Simulation summary

1. a free-standing (101) film of 8 cation layers cut from polar orthorhombic (Pca21) HfO2, polar axis c, with 2 × (F⁻ added on the positive face and O replaced by F on the negative face) per 36 Å² cell: PBEsol on r2SCAN+rVV10 geometries (remark: not checked against measurements) energy of the crystal that it was cut from relative to the bulk monoclinic (P21/c) phase 60.0 meV per cation
2. a free-standing (010) film of 4 cation layers cut from polar orthorhombic (Pca21) ZrO2, polar axis c, with 2 H2O taken up on each face per 27 Å² cell: HSE06 on r2SCAN+rVV10 geometries (remark: not checked against measurements) energy of the crystal that it was cut from relative to the bulk monoclinic (P21/c) phase 62.7 meV per cation
3. a free-standing (101) film of 2 cation layers cut from tetragonal (P42/nmc) Hf0.5Zr0.5O2, indexed on a 3.6 × 3.6 × 5.2 Å cell, Hf and Zr in alternate planes, in-plane lattice relaxed, with areas as cut, bare: r2SCAN+rVV10 (remark: not checked against measurements) energy of the crystal that it was cut from relative to the bulk monoclinic (P21/c) phase 94.9 meV per cation